DFT results

Crystal; Space group; Case; Functional; Remark; Result
BaRh3Ge2; P6/mmm; -; r2SCAN; doubtful: the k-mesh, or the interpolation on it, may be too coarse; DOS near E_F (about ±0.2 eV) 0.262 states/eV per atom
Li2H4O2BrI; #25; -; PBEsol; -; E_f -1.3 eV per atom
magnesite (MgCO3); #167; -; LDA; -; electron band mass 1.18 m₀
Zr3ScAg4Ga4; C2/m; -; PBEsol; -; volume per atom 18 Å³/atom
CaMg2CdO4; #65; -; SG4; doubtful; hole eff. mass (directional harmonic avg.) 0.890 m₀
chalcopyrite BeSnAs2; -; -; HSE06; -; theoretical E_g^dir 1.570 eV
ordered Ga0.5Al0.5N; #122; -1.5% biaxial strain in the (001) plane; r2SCAN; -; "lattice parameter a 4.368 angstrom; cell length c 9.014 angstrom; D_calc 4.818 g/cm^3; mean nearest-neighbour distance 1.895 angstrom; d_min(N–first shell) 1.878 angstrom; maximum distance from N to its first-shell neighbors 1.946 angstrom"
Rb2MnI4; #139; -1.5% biaxial strain in the (001) plane; M06-SX; -; theoretical bandgap 4.0 eV
HfMoSe3Te; #156; -; rVV10; -; bulk modulus K 37 GPa
ordered HgS0.5Te0.5; #122; on the lattice of Cd2STe; AM05; -; theoretical bandgap 0.0 eV
Bi2InTeSe3Cl; #8; -; PBEsol; -; "D_calc 7.053 g/cm^3; mean nearest-neighbour distance 2.811 angstrom; lattice parameter a 13.04 angstrom; b-axis length 4.087 angstrom; cell length c 9.419 angstrom; conventional-cell β 119.0 degrees"
ordered Ta0.5Nb0.5SbO5; #38; -; HSE06; -; "theoretical E_g^dir 4.996 eV; arithmetic mean of the Voigt and Reuss shear moduli 32.57 GPa; Hill Young's modulus E_H 86.88 GPa; Poisson's ratio ν_H in the Hill approximation 0.334; longitudinal sound speed in the polycrystalline material 5.227 km s⁻¹; S-wave velocity of the polycrystalline material 2.611 km s⁻¹"
ZnGa2SnN4; #82; -; PBEsol; -; "hole eff. mass (directional harmonic avg.) 0.233 m₀; arithmetic mean of the Voigt and Reuss shear moduli 84.56 GPa; Hill Young's modulus E_H 217.4 GPa; stiffness matrix element C11 235.0 GPa; stiffness matrix element C12 138.6 GPa"
KNa2PO3S; Cm; -1.5% biaxial strain in the (001) plane; r²SCAN+D3(BJ); -; "ε_∞ (isotropic average) 2.664; long-wavelength index of refraction (isotropic average) 1.632"
TiNiPd2; #123; at 3 GPa; PBEsol; -; volume per atom 13 Å³/atom
La2AuZn; #6; -; MACE-MPA-0 (machine-learned potential); doubtful; frequency of the lowest Γ-point optical mode (negative values denote imaginary frequencies) 59.36 cm-1